DFT results

[rev-vdW-DF2] cyclo-CH2CHCHCHCHCH/RuAl(110) (Al/Ru termination): shortest C–Ru bond length between adsorbate and surface = 2.13 Å, shortest C–Al bond length between adsorbate and surface = 2.50 Å, r_max(C–C), adsorbate-internal bonds = 1.53 Å
[rev-vdW-DF2] CHOH adsorbate on Ru(10-15) predosed with 2.2 tmm per square nanometre, 1.35 nm² cell, tmm: trimethylenemethane (remark: the layer rearranges into a lower form than its reference; the layer has a lower arrangement that the search missed; the search may have missed a lower arrangement of the layer): shortest C–Ru bond length between adsorbate and surface = 2.04 Å, d_C–H of the adsorbed species = 1.11 Å, d_C–O of the adsorbed species = 1.39 Å, d_O–H of the adsorbed species = 0.99 Å